Formula; Space group; Case; Functional; Remark; Result
monoclinic Ga2O3; -; nitrogen in an interstitial position (N(i)), total spin moment of 1 μB in the 0 charge state and 0 μB in the -1 charge state, with a metastable structure in the 0 charge state; HISS; such values missed their lab check; "classical (Franck-Condon) emission energy for radiative electron capture at charge 0 0.29 eV; vertical excitation energy from the defect level to the CBM, initial charge state -1 3.80 eV"
gas-phase reaction MgFCl → MgCl + F; -; -; r2SCAN-D4//PBE0-D3(BJ); not checked against measurements; ΔH_diss(298 K) of the bond 567.2 kJ mol⁻¹
interstitial N at the (113) twin boundary in C54 TiSi2; -; one solute atom per 0.72 nm², with a the shortest axis and c the longest; r2SCAN; "not checked against measurements; the fracture surfaces are metastable"; "Δ(2γ_int) per solute atom in the Rice-Wang model, solute at its most stable site on either fracture surface (negative = embrittling) -0.45 eV; areal change in separation energy caused by the solute, for the most favorable site on either fracture surface -0.10 J/m2; surface binding energy of the solute with respect to an interstitial site in bulk TiSi2, most stable site on either fracture surface, negative for binding -2.28 eV"
gaseous Ni(CH3)Cl; -; -; r2SCAN-D4//ωB97X-D3(BJ); the singlet is spin-contaminated, so the true gap may be twice this; ES − ET 31.2 kJ mol⁻¹
monoclinic HfO2; P21/c, #14; palladium atom occupying a hafnium lattice site (Pd(Hf)), total spin moment of 1 μB in the -1 charge state and 0 μB in the -2 charge state, with a metastable structure in the -1 charge state; r2SCAN; "a lower electronic state was found; such values missed their lab check"; "lattice relaxation energy in charge state -1, starting from the relaxed structure of charge state -2 0.90 eV; HR factor, q = -1, starting at the q = -2 geometry 44; accepting-mode phonon energy ħΩ for charge state -1, along the -1/-2 configuration coordinate 15 meV; lattice relaxation energy in charge state -2, starting from the relaxed structure of charge state -1 1.67 eV; HR factor, q = -2, starting at the q = -1 geometry 69; accepting-mode phonon energy ħΩ for charge state -2, along the -1/-2 configuration coordinate 21 meV"
subsurface oxygen occupying an interstitial position in Rh(111); -; 1.8 O nm⁻², minimum-energy subsurface site no deeper than 2.15 Å; RPBE on rescaled rev-vdW-DF2 geometries; the same calculation in rev-vdW-DF2 missed its lab check on pure metals; "E_abs(O) relative to gas-phase H2O minus H2 (negative = energetically favorable) 3.46 eV; E_rel with respect to O_ads 2.92 eV"
low-density a-InGaZnO4 (ρ = 4.75 g/cm³); -; "In atom (bonded to 6 O; 3.81 Å from the defect) at an O vacancy holding one H (charge +1; as H on metal; the missing O was bonded to 2 Ga and 1 Zn; nearest metals Ga at 1.7 Å, Ga at 1.9 Å, Zn at 2.3 Å, Ga at 3.6 Å and In at 3.8 Å)"; HSE06 on r2SCAN geometries; "such values missed their lab check, which had only other elements; a learned potential made the glass"; QCC C_Q for In-115 -248 MHz
low-cristobalite SiO2(101) with 4.9 single silanol groups per square nanometre; -; reaction O-H* + AlMe2(OiPr) → O-AlMe(OiPr)* + CH4 (first ligand exchange), cell cross-section 1.63 nm² parallel to the surface; transition-state theory on ωB97M-V//r2SCAN+rVV10; r2SCAN+rVV10 missed its lab check on barriers; "log10 k_ads→TS (k in s⁻¹) at 100 °C 5.4; log10 k_ads→TS (k in s⁻¹) at 200 °C 7.2; log10 k_ads→TS (k in s⁻¹) at 300 °C 8.3; log10 k_ads→TS (k in s⁻¹) at 400 °C 9.1"
Pd2Si; P-62m, #189; vacancy-mediated Pd self-diffusion jump, Pd(3f) → equivalent Pd(3f), d = 2.97 Å, jump vector (0.26, -0.26, 0) in units of a, b, c; PBEsol; "not checked against measurements; the crystal distorts easily, so it may depend on the cell; may depend on the cell's size"; migration barrier 2.54 eV
IrO⁺ formation from gas-phase IrOF (e⁻ + IrOF → IrO⁺ + F + 2e⁻); -; -; PBE0-D3(BJ)//ωB97X-D3(BJ); not checked against measurements; thermodynamic energy threshold E_thr at 0 K 14.28 eV
gaseous ZnEt(SMe); -; name: ethyl(methanethiolato)zinc; ωB97M-V//ωB97X-D3(BJ); not checked against measurements; "vertical ionization energy 8.64 eV; IE_ad 8.46 eV; adiabatic electron affinity (AEA) 0.01 eV; vertical detachment energy of the anion 0.94 eV"
a-GaZnO (Ga:Zn = 1:5); -; "Zn atom (with a share of the trapped electrons; neighbours O at 1.94, 2.00 and 2.16 Å; nearest metal Zn at 2.54 Å; 3.7 Å from the defect) at interstitial H (charge -1; as a hydroxyl; nearest metals Zn at 2.4 Å, Zn at 2.4 Å, Zn at 2.6 Å, Zn at 2.6 Å and Zn at 3.3 Å)"; r2SCAN; "a learned potential made the glass; it may ionize in a larger cell; metals trap two of the electrons, and in HSE06 such forms are almost never as stable as charge +1; includes a lasting rearrangement of the glass"; number of s electrons gained within the atom's sphere on introducing the defect 0.05